Task: estimate the r2SCAN meta-GGA result for orthorhombic Pt3Ir2Al in Cmmm.
Answer: formation energy -0.3 eV per atom

Task: estimate the DFT (PBEsol) result for the rhombohedral ScPd4Ga2Al (10-10) surface in R-3m (6.3 Å film).
Answer: work function 4.0 eV

Q: What does PET-MAD-S 1.6 (machine-learned potential) give for a neutral Ga-on-Sb antisite (Ga_{Sb}) in hexagonal Ti7Nb3Ga3Sb3 in P-62m (32-atom cell, from the pure elements)?
A: The formation energy is 0.0 eV.

Q: What does r2SCAN meta-GGA give for Y2Cu2O2SeS in Imma?
A: The formation energy is -2.2 eV per atom.

Q: What does HSE06 hybrid DFT give for an I-for-Cl substitution (I_{Cl}) (12-fold site) in hexagonal Ba2SrCl6 in P-62m (1 in 36)?
A: The theoretical widest gap near the Fermi level is 4.969 eV and the theoretical gap between filled and empty levels is 4.969 eV.

Task: estimate the HSE06 hybrid DFT result for the (11-20) surface of TaVCrC2 in R3m (8.9 Å film) (remark: doubtful: it includes the strain energy of another functional's geometry).
Answer: surface energy 2.5 J/m²

Task: estimate the r2SCAN+D4 result for the tetragonal ordered In0.5Al0.5S (100) surface in I4/mcm (11.7 Å film).
Answer: surface energy 0.3 J/m²

Task: estimate the HSE06 hybrid DFT result for the hexagonal Zr2Ge (10-10) surface in P-62m (12.8 Å film).
Answer: density of states within about 0.2 eV of the Fermi level 0.570 states/eV per atom

Q: What does r2SCAN+rVV10+SOC give for monoclinic Cd3SnPb2As3Sb3 in Cm (remark: doubtful: it includes the strain energy of another functional's geometry)?
A: The energy of mixing from CdSnAsSb and CdPbAsSb in the R3m structure is -0.388 meV/atom.

Task: estimate the WC result for neutral interstitial C (C_{i}) in triclinic Nb5S2 in P-1 (28-atom cell).
Answer: density of states within about 0.4 eV of the Fermi level 0.710 states/eV per atom

Q: What does DFT (PBEsol) give for a Mo-for-Ti substitution (Mo_{Ti}) in Heusler TiCo2Al (1 in 8)?
A: The substitution energy is 1.7 eV.

Task: estimate the mBEEF result for a Pt-for-Ru substitution (Pt_{Ru}) in tetragonal TaRuRh2 in P4/mmm (1 in 8).
Answer: density of states within about 0.4 eV of the Fermi level 0.642 states/eV per atom

Task: estimate the HSE06 hybrid DFT result for tetragonal Zn12In in I4/mmm.
Answer: density of states within about 0.4 eV of the Fermi level 0.275 states/eV per atom

Task: estimate the PBEsol+DMFT result for tetragonal MoWFe4Pt6 in I4/mmm.
Answer: largest lasting moment of a d shell in the paramagnet 2.669 μB and largest instantaneous moment of a d shell 2.862 μB

Task: estimate the r2SCAN meta-GGA result for monoclinic WSe3O12 in C2.
Answer: mean electron effective mass 0.26 electron masses

Q: What does r2SCAN+D3(BJ)-ATM give for a two-dimensional crystal of orthorhombic Sc2O2ClBr in Pmm2 (3 layers) (remark: doubtful)?
A: The ionization potential is 7.8 eV.

Q: What does HSE06 hybrid DFT give for orthorhombic ordered Cd0.2Zn0.8O in Imm2?
A: The theoretical widest gap near the Fermi level is 1.950 eV and the theoretical gap between filled and empty levels is 1.950 eV.

Q: What does DFT (PBEsol) give for the rhombohedral In2CoNiSb2 (11-20) surface in R3m (4.3 Å film)?
A: The theoretical band gap is 0.0 eV.

Task: estimate the r2SCAN meta-GGA result for a Hf-for-Fe substitution (Hf_{Fe}) in L12 Ni3Fe (1 in 8).
Answer: density of states within about 0.4 eV of the Fermi level 0.573 states/eV per atom, spin polarisation near the Fermi level -54.52 %, net spin moment of the cell 37.79 μB and largest spin moment on one atom 3.297 μB

Q: What does HSE06 hybrid DFT give for a Cr-for-Rh substitution (Cr_{Rh}) in monoclinic Rb2K2RhO4 in C2/m (1 in 4) (remark: doubtful)?
A: The theoretical widest gap near the Fermi level is 1.195 eV.

Q: What does HSEsol give for the tetragonal InAs (001) surface in P4_2/mnm (10.8 Å film)?
A: The theoretical band gap is 0.8 eV.
In experiments on bulk InAs (sphalerite, F-43m), the band gap is 0.36 eV (at Γ).

Task: estimate the r2SCAN+D3(BJ) result for a neutral Zn-on-Sc antisite (Zn_{Sc}) (4-fold site) in rhombohedral Sc2ZnO4 in R3m (28-atom cell, from the pure elements).
Answer: formation energy 7.0 eV

Task: estimate the HSE06+D3(BJ) result for V substituting for Te (site 3 of 3) in α-As2Te3 in C2/m (1 in 18) (remark: doubtful: the k-mesh, or the interpolation on it, may be too coarse).
Answer: net spin moment of the cell 1 μB

Task: estimate the mBEEF result for a Hf-for-Ti substitution (Hf_{Ti}) in c-TiS2 (1 in 16) (remark: doubtful: it includes the strain energy of another functional's geometry).
Answer: substitution energy -0.8 eV

Task: estimate the rVV10 result for a film with its surfaces parallel to the (11-20) planes of BaAuGe (about 9 Å thick (on the ordered crystal's own axes)).
Answer: theoretical band gap 0.0 eV

Task: estimate the AM05 result for tetragonal Zr2Ni2Ag in P4/mbm.
Answer: density of states within about 0.4 eV of the Fermi level 0.771 states/eV per atom

Q: What does DFT-LDA give for triclinic Al16P10SiAs5 in P1 (close pair) (remark: doubtful: it includes the strain energy of another functional's geometry)?
A: The interaction energy of the pair (negative for attraction) is -0.405 eV.

Q: What does HISS give for the orthorhombic Sc2IrCoGa4 (010) surface in Amm2 (8.1 Å film) (remark: doubtful: it includes the strain energy of another functional's geometry)?
A: The surface energy is 1.8 J/m².

Q: What does DFT (PBEsol) give for a film with its surfaces parallel to the (101) planes of SrRuGa (about 8 Å thick (on the ordered crystal's own axes)) (remark: doubtful)?
A: The density of states within about 0.2 eV of the Fermi level is 0.533 states/eV per atom.

Q: What does DFT (PBEsol) give for the (100) surface of Mo2N in Pmmn (4.3 Å film)?
A: The theoretical band gap is 0.0 eV.
As measured, bulk Mo2N (phase not stated) has a band gap of 0 eV (a metal, no gap).

Q: What does r2SCAN meta-GGA give for a neutral C interstitial in CaY3Ag4 in P4/mmm (32-atom cell)?
A: The density of states within about 0.4 eV of the Fermi level is 0.633 states/eV per atom.

Task: estimate the r2SCAN meta-GGA result for the orthorhombic MgY3Pd2CuAl2 (110) surface in Amm2 (3.8 Å film).
Answer: theoretical band gap 0.0 eV